Simulation summary

* cubic yttrium oxide, Bi substitutional on Y (Bi_Y), charge state +1, total spin 1/2, Y site with CN = 6 (avg. Y–O 2.28 Å), point group ≈ S6: r2SCAN on HSE06 geometries (remark: this charge is never the stable one) sum of Bi atomic spin populations 0.18 electrons, sum of O atomic spin populations 0.80 electrons, sum of Y atomic spin populations 0.03 electrons